Calculated properties

HfZrO4 in Pc, Sc on Hf's site next to a vacancy of O, polar orthorhombic phase, Hf and Zr in alternate (001) planes, charge -1, on the O site with 2 Hf at 2.13 to 2.25 Å and 2 Zr at 2.13 to 2.26 Å by DFT-r2SCAN (remark: such values missed their lab check) -> initial-state O 1s ΔBE referenced to the defect-free host (1 atom, distance to defect center 3.2 Å, algebraic minimum over 2 nonequivalent sites at that distance) -0.27 eV, initial-state ΔEB(O 1s) w.r.t. perfect crystal (one atom at r = 3.2 Å from defect center, higher-valued of 2 site types at this r) 0.04 eV, initial-state O 1s BE shift vs. pristine bulk (one atom, 3.5 Å from defect center) -0.13 eV, initial-state O 1s BE shift vs. pristine bulk (one atom, 3.6 Å from defect center) -0.05 eV, initial-state O 1s BE shift vs. pristine bulk (one atom, 4.2 Å from defect center) -0.17 eV
β-gallium oxide in C2/m, pair made of an interstitial Li atom and C substituting for O, net charge -1, at the O lattice position having 4 Ga atoms 1.87 to 2.07 Å away by DFT-r2SCAN (remark: such values missed their lab check) -> initial-state EB(defective) − EB(pristine) for O 1s, averaged over 2 atoms 2.2 Å from the defect center -0.58 eV, initial-state O 1s BE shift vs. pristine bulk (one atom, 2.3 Å from defect center) -0.35 eV, initial-state EB(defective) − EB(pristine) for O 1s, averaged over 2 atoms 3.1 Å from the defect center -0.69 eV, initial-state O 1s BE shift vs. pristine bulk (one atom, 3.8 Å from defect center) -0.89 eV, initial-state EB(defective) − EB(pristine) for O 1s, averaged over 2 atoms 3.9 Å from the defect center -0.56 eV